Computed values

crystal	space group	system	experimental value	theory	result
hexagonal CO₂	P6₄22	-	-	GGA-PBE	calculated smallest direct gap 6.410 eV
1T-SnS₂	-	-	band gap = 2.3 eV (hexagonal)	GW (G₀W₀@PBE)	calculated band gap 2.1 eV
trigonal CeLi₂As₂	P3̄m1	-	-	PET-OMat-S (machine-learned potential)	formation energy -1.0 eV/atom
tetragonal PdBaO₂	P4/mmm	-	-	GGA-PBEsol	lattice constant a 4.080 Å; lattice constant c 3.773 Å; density 7.291 g/cm³; mean distance to the nearest neighbour 2.224 Å
orthorhombic HgMg₃Se₂Te₂	Pmmm	-	-	r²SCAN	density 5.845 g/cm³; mean distance to the nearest neighbour 2.840 Å; lattice constant a 4.129 Å; lattice constant b 5.697 Å; lattice constant c 8.293 Å; mean distance from the Hg site to its 6 nearest neighbours 2.970 Å
trigonal Ta₂SrBa₃O₉	P3̄m1	+1% equibiaxial strain in (112̄0)	-	SevenNet-l3i5 (machine-learned potential)	energy relative to the unstrained cell 1.557 meV/atom; mean in-plane stress, positive in tension 1.533 GPa
trigonal TiMgN₂	P3m1	under 12 GPa pressure	-	GGA-PBEsol	lattice constant a 3.437 Å; lattice constant c 4.181 Å; density 3.888 g/cm³; mean distance to the nearest neighbour 1.935 Å; mean distance from the Ti site to its 4 nearest neighbours 1.962 Å
tetragonal Nb₂LaKO₆	P4/mmm	-	-	MACE-MPA-0 (machine-learned potential)	bulk modulus 176 GPa